Q: What does DFT (PBEsol) give for Mg2Cd2HgTe3Se2 (space group C2)?
A: The calculated energy gap is 0.86 eV.

Task: estimate the r2SCAN meta-GGA result for the (0 1 0) surface of monoclinic AlGaAs2 (space group Cm) (9.9 Å thick layer).
Answer: calculated energy gap 1.70 eV

When Ga0.2In0.8Sb (alloy, F-43m) is measured, the band gap is 0.23 eV (polycrystal, 300 K, electrical and optical).
Q: What does WC give for In4GaSb5 (space group Imm2)?
A: The calculated energy gap is 0.00 eV.

In the lab, bulk AlCu (C2/m) shows a band gap of 0 eV (metallic, no gap).
Task: estimate the rev-vdW-DF2 result for the (10-11) surface of rhombohedral AlCu (space group R-3m) (7.2 Å thick layer).
Answer: calculated energy gap 0.00 eV